At the transition-state theory on rev-vdW-DF2//r²SCAN+rVV10 level, the reaction O-SiH(NMe2)2* → O-SiH(NMeCH2)* + HNMe2 (hydrogen transfer between ligands; following O-H* + SiH(NMe2)3 → O-SiH(NMe2)2* + HNMe2; the grafted Si is bonded to one O of the surface) on α-cristobalite SiO2(101) with 4.9 single silanols per nm² (1.63 nm² cell) (remark: not checked against measurements; a lower path may exist) shows a common logarithm of the reaction rate constant over the barrier (s⁻¹) at T = 100 °C of -19.6, a common logarithm of the reaction rate constant over the barrier (s⁻¹) at T = 200 °C of -12.8, a common logarithm of the reaction rate constant over the barrier (s⁻¹) at T = 300 °C of -8.4 and a common logarithm of the reaction rate constant over the barrier (s⁻¹) at T = 400 °C of -5.3.